Computed values

With r²SCAN+rVV10, we obtain for a surface Rh atom (bonded to 9 Rh, and to C of the adsorbate; 0.1 Å above the adsorbate-free surface's top heavy atom; one of 6 alike) beside reacted W(CO)6 (split into C4O4W (on Rh) and 2 × CO (on Rh)) on adsorbate-free Rh(111) (coverage = 1.01/nm2) (remark: other products may be lower) a lower end of the Rh–Rh bond-length range of 2.63 Å, a largest bonded Rh–Rh distance of 2.73 Å and a surface–adsorbate Rh–C bond length of 2.08 Å.